DFT-HSE06 predicts that W on Ga's site with added H near the interface of amorphous SiO2 on amorphous InGaZnO4 (6.1 Å into the amorphous InGaZnO4 from interface 1) (remark: one site in one model; includes a wider rearrangement of the stack; not checked against measurements) has a binding energy (positive if bound) relative to a free H atom (charge +2 before and after) of 2.37 eV.